Calculated properties

| compound | symmetry | case | functional | remark | net spin on all the As atoms [electrons] | net spin on all the Ga atoms [electrons] | net spin on all the O atoms [electrons] | net spin on all the Si atoms [electrons] |
|---|---|---|---|---|---|---|---|---|
| cubic GaAs | - | O_As–Si_Ga, charge -1, spin 1/2, about Cs symmetry | HSE06 hybrid DFT | this charge is never the stable one | 0.39 | 0.58 | 0.03 | 0.00 |
| quartz (SiO₂) | P3₂21, no. 154 | As_Si–Ga_Si, charge -1, spin 1/2, about C1 symmetry | PBEsol on HSE06 geometries | this charge is never the stable one | 0.36 | 0.01 | 0.62 | 0.01 |